Simulation summary

compound  space group  system  functional  remark  result
reaction Si3H8* → SiH3SiH2* + SiH3* on Ni/Si-terminated NiSi(111) precovered with 1.9 dmap per nm²  -  1.54 nm² cell, dmap: 1-dimethylamino-2-propoxide  RPBE//rev-vdW-DF2  an adsorbed state may be short-lived; it may split as it lands; the layer has a lower arrangement that the search missed; getting through the layer probably has a higher barrier; only an estimate, as no saddle converged; the reactant is unbound in this method, so this means little  activation energy from the adsorbed reactant 1.51 eV
a-In–Ga–Zn–O with cation ratio In:Ga:Zn = 2:1:2  -  O atom (bonded to 1 In and 2 Zn; 2.82 Å from the defect) at an O vacancy with one H 2.3 Å away (charge -1; as H on metal; the missing O was bonded to 2 In and 1 Zn; the metals nearest to the vacant site are In at 1.6 Å, In at 1.8 Å, Zn at 2.3 Å, Zn at 2.8 Å and Zn at 3.3 Å)  LAK on r²SCAN geometries  such values missed their lab check; a learned potential made the glass; metals trap two of the electrons, and in HSE06 such forms are almost never as stable as charge +1  C_Q(¹⁷O) 5.33 MHz
bare Ru(0001)  -  band of the wag of H bonded to B and Ru (the lower in wavenumber of 2 such; one mode per cell) at the reacting site after the step BH3 → BH2* + H*, 1.0 nm² cell  r²SCAN+rVV10  not checked against measurements; the product may have lower forms  IR band intensity per simulation cell (electric field along the surface normal) 0.0 km/mol
single Hf adatom at a square-microfacet (A-type) step on the Pt(111) surface  -  -  transition-state theory on PBEsol  the same calculation in r2SCAN+rVV10 missed its lab check on barriers; the adatom is metastable, as it's lower once it enters or rearranges the surface; the prefactor is assumed, and may be tenfold off; only a scale, as the barrier is under 3 kT  step-down rate per path via exchange with a step-edge atom at 250 °C 1.4e+11 s⁻¹; step-down rate per path via exchange with a step-edge atom at 400 °C 2.6e+11 s⁻¹
Sb in place of one Si atom in the top plane of the Mo/Si-terminated tetragonal MoSi2(110) surface  -  Sb relaxes off the site  r²SCAN+rVV10 on rescaled rev-vdW-DF2 geometries  the same calculation in rev-vdW-DF2 missed its lab check on pure metals  Sb-on-Si defect formation energy E_f (chemical potentials: gas-phase SbH3 − 3/2 H2 for Sb, elemental solid for Si) -1.52 eV; segregation energy relative to the equivalent site 4.5 Å below the surface (negative if this site is favored) -2.33 eV
low quartz (O2Si)  -  complex of a F-on-O substitution and a S-on-O substitution (F_{O}–S_{O}), N↑ − N↓ equivalent to 1 μB at q = 0 and 0 μB at q = -1, higher-lying local minimum at q = 0  DD-r²SCAN  it has rearranged away from the named sites; one charge is never the lowest (negative U); such values missed their lab check  vertical emission energy for radiative electron capture at charge state 0 0.77 eV; vertical photoionization energy for electron emission from charge state -1 6.40 eV; vertical luminescence energy for valence-band hole capture, initial defect charge -1 4.18 eV; vertical excitation energy from the VBM to the defect level, initial charge state 0 9.81 eV
sinoite (N2OSi2)  -  Na-on-Si substitution (Na_{Si})  r²SCAN  this charge state isn't settled  net atomic charge of Na from Bader analysis, defect charge state -1 0.86 e
bixbyite In2O3  -  interstitial F atom (F_{i}), overall spin moment 1 μB when the defect charge is 0, 0 μB when it is -1  r²SCAN  -  ΔQ in the one-dimensional configuration coordinate diagram (0/-1) 5.57 amu^½ Å; largest shift in atomic position between the relaxed 0 and -1 charge states 0.68 Å
HCl-treated MoO3(010) (alpha phase, bare before treatment, 1.5 molecules adsorbed per nm²)  -  surface unit cell of 1.29 nm²  r²SCAN+rVV10  the slab may be too thin  mean Bader charge of added Cl bonded to 1 H -0.31 e; mean Cl-H bond length for added Cl bonded to 1 H 1.287 Å
Co substituting for Ru at the Σ7 (321)[-111] symmetric tilt grain boundary in CsCl-type RuAl  -  1.0 solute atoms per nm²  r²SCAN  -  nearest-neighbor Co-Al distance (shortest) 2.45 Å; nearest-neighbor Co-Ru distance (shortest) 2.58 Å; Bader charge of the Co solute -1.30 e; normal expansion relative to the clean grain boundary -0.04 Å
Si on Hf's site near the interface of monoclinic HfO2(001) on amorphous SiO2  -  interface 1 + 1.3 Å into m-HfO2, 7 oxygen neighbours  HSE  one site in one model; a metastable level; this method missed its lab check  vertical level above the valence band of monoclinic HfO2, charge +1 to 0 2.80 eV; E_relax after vertical transition (+1 → 0) 1.82 eV; ΔQ = (Σ mi ΔR_i²)^½ between charge states +1 and 0 4.2 amu^½ Å
gaseous WF6(NHMe2)  -  name: (dimethylamine)hexafluorotungsten  binary-encounter-Bethe (BEB) theory on G0W0 levels//ωB97X-D3(BJ)  not checked against measurements  total electron ionization cross section at 15 eV 0.370 Å²; total electron ionization cross section at 20 eV 3.47 Å²; total electron ionization cross section at 30 eV 9.51 Å²; total electron ionization cross section at 50 eV 15.8 Å²; total electron ionization cross section at 70 eV 18.2 Å²; total electron ionization cross section at 100 eV 19.1 Å²
MgZnO2 (Pmc21) with Mo on 6.25% of the Zn sites (1.3×10²¹ cm⁻³)  -  ordered alloy, periodic array of neutral dopants, at the undoped r2SCAN lattice, site symmetry 1, no spin-orbit coupling  r²SCAN  the same calculation in HSE06 missed its lab check; another form is close in energy, and other methods may prefer it; dopant states pin the Fermi level, so the carrier count is an estimate  rigid-band blue shift of the absorption edge of the undoped host at the same electron density 0.349 eV; optical mass for the same number of electrons added to the frozen bands of the undoped host 0.362 m₀; unscreened intraband plasma energy ħω_p of the dopant-free host with the Fermi level rigidly shifted to the same electron density 0.810 eV
bare monoclinic ZrO2(-111)  -  etch step *ZrF + HF(g) → *ZrF-F + H (on 1 O), where F is shared with Zr (HF splitting its H-F bond; once the site has reacted with 1 HF), 1.33 nm² cell  RPBE//r²SCAN+rVV10  not checked against measurements; a higher saddle may lie on the way; the saddle covers only a later part of the step; the saddle covers only part of the step  reverse activation energy -0.04 eV
Mo(NH3)(PF3)2* dissociation to Mo(NH3)(PF3)* + PF3* on β-Mo2N(001) (Mo/N termination)  -  -  r²SCAN+rVV10//rev-vdW-DF2  the same calculation in rev-vdW-DF2 missed its lab check; the path may rise further; only an estimate, as no saddle converged; further bonds break past the saddle; the top lies below the separated reactants or products  activation energy from the adsorbed reactant 0.01 eV
otherwise clean GaAs(110), strained by −3.0% in its plane  -  reaction H* + H* → H2(g) (recombinative desorption) at two bonded surface atoms (Ga-H and As-H), 1.27 nm² cell  transition-state theory on r²SCAN+rVV10  this method missed its lab check on barriers; a higher saddle may lie on the way  log10 of the rate constant in s⁻¹ at 400 °C 3.6; log10 of the rate constant in s⁻¹ at 550 °C 5.4; log10 of the rate constant in s⁻¹ at 700 °C 6.6
amorphous In-Ga oxide (In:Ga = 2:1)  -  O atom (bonded to 3 In; to 3 In and 1 Ga without the defect; 3.33 Å from the defect) at an O vacancy holding one H (charge -1; as H on metal; the missing O was bonded to 2 In and 1 Ga; nearest metals In at 1.9 Å, In at 2.0 Å, Ga at 2.8 Å, In at 3.4 Å and In at 3.4 Å)  LAK on r²SCAN geometries  such values missed their lab check; a learned potential made the glass; it may ionize in a larger cell; metals trap two of the electrons, and in HSE06 such forms are almost never as stable as charge +1; includes a lasting rearrangement of the glass  C_Q(¹⁷O) 4.49 MHz
decomposition of CH3OH* to CH3O* + H* on the (321) surface of molybdenum precovered with ethylbenzene at 1.2 molecules per square nanometer  -  1.67 nm² cell, PhEt: ethylbenzene  harmonic transition-state theory on rev-vdW-DF2  this method missed its lab check on clean surfaces' barriers  log10 of the forward rate constant in s⁻¹ at 200 °C 12.2; log10 of the forward rate constant in s⁻¹ at 300 °C 12.3; log10 of the forward rate constant in s⁻¹ at 400 °C 12.5; log10 of the reverse rate constant in s⁻¹ at 300 °C, per site at unit coverages -4.5
hexagonal C2SiTi3  P63/mmc  diffusion of interstitial Cr  optB86b-vdW on r²SCAN geometries  not checked against measurements  in-plane migration barrier, (001) plane 1.06 eV; upper bound on the barrier to 3D long-range migration, Em 5.56 eV; dissolution energy of Cr at the rate-limiting saddle point (reference: bulk chromium) 3.08 eV
AuAl2  Fm-3m  Ni on Au's site, rich limits set by the pure elements or spontaneous vacancies, ignoring other compounds  optB86b-vdW on r²SCAN geometries  not checked against measurements  dissolution energy of Ni from bulk Ni (Au-rich) -0.18 eV; dissolution energy of Ni from bulk Ni (Al-rich) -1.50 eV
amorphous indium zinc oxide with an atomic In:Zn ratio of 1:2  -  Zn atom (bonded to 4 O; 2.38 Å from the defect) at interstitial H (charge +1; as a hydroxyl; nearest metals Zn at 2.3 Å, Zn at 2.4 Å, Zn at 2.6 Å, Zn at 2.6 Å and Zn at 2.6 Å)  LAK on r²SCAN geometries  such values missed their lab check; a learned potential made the glass; the sign means little, as η is near 1  C_Q (e²qQ/h) of ⁶⁷Zn 15.6 MHz
tetragonal polymorph of HfO2 (P42/nmc) with 6.25% of its cation sites taken by Si and 6.25% by Ti  -  cell and ions relaxed to zero stress, single Hf28Si2Ti2O64 SQS cell  r²SCAN+rVV10  not checked against measurements; the tetragonal cell is distorted, and is tetragonal only on average; the cell is held, and may deform if free  average ion-clamped dielectric constant ε∞ 4.76
reaction of H2SO4 with Zr(OH)3–OZr(OH)3 (model compound for ZrO2) that cleaves the Zr–O linkage in aqueous solution  -  +3 explicit H2O, 1 M etchant in already associated form, alternative to the lowest route found, entering ligand binds the metal first  LC-ωPBE-D3(BJ)/SMD//B3LYP-D4  this method missed its lab check; the metal has fewer neighbors than in many solids, so may react far more easily than its film; the metal may hold too few waters; ωB97M-V's barriers on metals are below measured ones; forms with a further bridge, which can be much lower, were left out  activation free energy at 25 °C (largest rise from the reactants or any earlier minimum) 48.9 kJ mol⁻¹
amorphous Ga-Zn oxide (Ga:Zn = 1:2)  -  O atom (neighbours Ga at 1.80 Å (which has 4 O), Zn at 2.02 Å (4 O), Zn at 2.02 Å (5 O)), defect-free, quenched sample 2, 1 eV broadening, energy scale calibrated to ZnO's measured peak  r²SCAN with half a core hole  such values missed their lab check; a learned potential made the glass  O K-edge onset energy (σ = 0.25 Mb) 532.12 eV; intensity-weighted mean energy of the O K-edge absorption (528–548 eV) 538.68 eV; O K-edge XANES peak energy (peak 1 of 3) 534.2 eV; energy of the 2nd of 3 peaks in the O K-edge XANES 537.2 eV; O K-edge XANES peak position (peak 3 of 3) 544.3 eV